DFT results

1. Hf$_5$Zr$_2$N$_2$ [C2/m, monoclinic]: MS-PBEl density of states within about 0.2 eV of the Fermi level 0.890 states/eV per atom
2. La$_6$In$_2$N, (111)-oriented slab, ~12 Å thick, indexed on the ordered crystal's axes, outermost In replaced by Tl: HSE06 hybrid DFT density of states within about 0.2 eV of the Fermi level 0.847 states/eV per atom
3. ScAlGe [Cmcm], (100) surface, 9.8 Å film: mBEEF density of states within about 0.2 eV of the Fermi level 0.459 states/eV per atom
4. In$_2$Sn$_5$ [Immm, orthorhombic], (100) surface plane, 8.4 Å thin film: WC density of states within about 0.2 eV of the Fermi level 0.470 states/eV per atom